{"formula": "HgZn4STe4", "sg": "Imm2", "xc": "DFT (PBEsol)", "remark": "without LO-TO splitting", "ω_max(Γ) [cm^-1]": 310}
{"formula": "Ca3LaZn8", "sg": "P3", "case": "neutral Ca vacancy (next to 1 Ca, 3 La and 12 Zn), 36-atom cell, from the pure elements", "xc": "TM", "remark": "doubtful: it includes the strain energy of another functional's geometry", "formation energy [eV]": 1.4}
{"formula": "Ag9Ge2O8I", "sg": "C2/m", "xc": "DFT (r2SCAN)", "lattice parameter along the a axis [Å]": 17.90, "unit-cell edge length b [Å]": 6.753, "c [Å]": 5.702}
{"formula": "La2NiGaSi2", "sg": "Imm2", "case": "(010) surface, 6.3 Å thin film", "xc": "DFT (PBEsol)", "γ_surf [J/m²]": 1.5}
{"formula": "Fe3Co5", "sg": "P3m1", "xc": "PET-OMat-S (machine-learned potential)", "C44 [GPa]": 70.97, "ν (Hill average)": 0.184, "longitudinal sound speed in the polycrystalline material [km/s]": 4.923, "polycrystalline transverse sound velocity [km/s]": 3.065, "Debye characteristic temperature from elastic data [K]": 456.2}
{"formula": "SrAg2InGa", "sg": "Imm2", "case": "(010) surface, 8.9 Å thin film", "xc": "r²SCAN+SOC", "E_vac − E_F [eV]": 3.5}
{"formula": "TeS2", "sg": "C2", "case": "sheet, 1 layer", "xc": "r²SCAN+D3(BJ)", "hole conductivity effective mass (directional harmonic mean) [m_e]": 1.130}
{"formula": "Nb3V3Pt2", "sg": "R32", "case": "(10-10) surface, 6.1 Å film", "xc": "DFT (PBEsol)", "E_vac − E_F [eV]": 4.1}